compound	space group	case	method	remark	result
ZnS	-	P migration by the interstitial mechanism, zinc-blende, charge -1	CCSD(T) embedded in RPA+	this method missed its lab check	migration barrier in all three dimensions 0.85 eV
bixbyite yttrium oxide	-	V$_{O}$-mediated F$_{O}$ diffusion, triply positive	hybrid DFT (HSE06)	The guest and the vacancy have formal charges of one sign, so they may repel, and be kept together only by the definition	energy barrier for three-dimensional migration 1.08 eV; highest saddle-point energy for solute jumps 0.91 eV
diamond-cubic carbon	-	interstitial chlorine (Cl$_{i}$) diffusion, singly positive	DFT (r2SCAN)	-	energy barrier for three-dimensional migration 0.71 eV
wurtzite zinc oxide	-	oxygen vacancy hopping, doubly positive	CCSD(T) embedded in RPA+	not checked against measurements	E$_{mig}$ for a single NN jump of 3.21 Å 1.68 eV
bulk 2H-tungsten diselenide	-	interstitial bromine (Br$_{i}$) diffusion, singly negative	DFT (r2SCAN)	r2SCAN's barrier changed by -0.36 eV from the smaller supercell to the larger, so it may not be converged in the cell's size	2D migration barrier in the (0 0 1) plane 1.54 eV
wolframite-type gallium tantalate	-	gallium vacancy hopping, ion charge: 3, path: the easiest	r²SCAN on a learned potential's paths	-	diffusion barrier 2.29 eV
ordered zinc blende InGaAs$_{2}$	-	interstitial magnesium (Mg$_{i}$) diffusion, doubly positive	hybrid DFT (HSE06)	-	2D migration barrier in the (0 0 1) plane 0.88 eV
zinc blende gallium arsenide	-	interstitial helium (He$_{i}$) diffusion, net charge 0	RPA+ on HSE06's orbitals	-	migration barrier in all three dimensions 0.69 eV
MgIrGa$_{2}$	P2$_{1}$/c, No. 14	interstitial magnesium (Mg$_{i}$) diffusion, path: the easiest	HSE06 on a learned potential's paths	-	diffusion barrier 0.52 eV
hexagonal lanthanum oxide	-	interstitial argon (Ar$_{i}$) diffusion, net charge 0	hybrid DFT (HSE06)	-	2D migration barrier in the (0 0 1) plane 0.55 eV
β-silicon nitride	-	interstitial lanthanum (La$_{i}$) diffusion, triply positive	CCSD(T) embedded in RPA+	this method missed its lab check	E$_{m}$ along [0 0 1] 0.35 eV
rutile tin dioxide	-	interstitial sodium (Na$_{i}$) diffusion, singly positive	RPA+ on HSE06's orbitals	this method missed its lab check	E$_{m}$ along [0 0 1] 0.25 eV
α-quartz germanium dioxide	-	interstitial aluminum (Al$_{i}$) diffusion, singly positive	RPA+ on r²SCAN's orbitals	this method missed its lab check	migration barrier in all three dimensions 2.83 eV
zinc blende gallium phosphide	-	interstitial palladium (Pd$_{i}$) diffusion, net charge 0	RPA+ on r²SCAN's orbitals	-	migration barrier in all three dimensions 0.38 eV
Ba$_{2}$WO$_{3}$F$_{4}$	Cc, No. 9	interstitial barium (Ba$_{i}$) diffusion, ion charge: 2, path: the easiest	HSE06 on a learned potential's paths	-	diffusion barrier 1.09 eV
wurtzite aluminum nitride	-	interstitial zirconium (Zr$_{i}$) diffusion, doubly positive	hybrid DFT (HSE06)	-	2D migration barrier in the (0 0 1) plane 2.06 eV